Calculations on an interstitial Be atom (Be_i) in TiSn7O16 (No. 71) with the study of a defect (r²SCAN, against HSE06's band edges, with one trapped carrier's self-interaction removed) yield a defect's formation energy in mid-gap, under the growth that favours it of -1.23 eV and an interstitial's formation energy in mid-gap, from its element of -4.38 eV.
Calculations on Nb2RhGa3 (No. 194) with r2SCAN meta-GGA yield a density of 9.05 g/cm³, an energy above competing phases of -3 meV/atom, a cohesive energy of 5.00 eV/atom and a states at Fermi level of 0.47 per eV per atom.
With r2SCAN meta-GGA, we obtain for the ordered W0.625Mo0.375 (103) surface (No. 123) a work function of 4.41 eV.
Calculations on the (0001) surface of ZrTa2C2 (R-3m) (sites: 2) with the study of adsorption in the RPA (on RPBE's orbitals and structures) yield an energy of CO on one atom less that at its best other site, in the RPA of 0.64 eV.
Calculations on HoFe4Al8 (I4/mmm) with r2SCAN meta-GGA yield a density of 5.31 g/cm³, an energy above competing phases of -28 meV/atom and a states at Fermi level of 0.47 per eV per atom.
With r2SCAN meta-GGA, we obtain for V40C16Cl (No. 1) (no spin) a formation energy of -0.41 eV/atom.
With r²SCAN+U, we obtain for Na2NiTiO4 (No. 10) a largest atomic moment of 1.68 μB, a magnetisation of 0.00 T and a lead of parallel spins over the best other order of -4 meV per magnetic atom.
With r2SCAN meta-GGA, we obtain for FeIr5 (No. 65) an elongation of the equilibrium shape of 1.01, a flatness of the equilibrium shape of 1.009, a mean surface energy of the equilibrium shape of 2.58 J/m², a formation energy of a 5 nm particle of 0.229 eV per atom and a sphericity of the equilibrium shape of 0.92.